InAlO₃ (#12) by rSCAN => calculated band-gap energy 2.87 eV
In3Sb2As (P3m1), +0.75% shear strain between [0001] and [11-20] by RPBE => calculated band-gap energy 0.00 eV
InScN2 (P4/mmm) by PBEsol => calculated band-gap energy 0.56 eV
Si2N2O (Cmc21), +3% shear strain between [001] and [100] by PBE => calculated band-gap energy 4.91 eV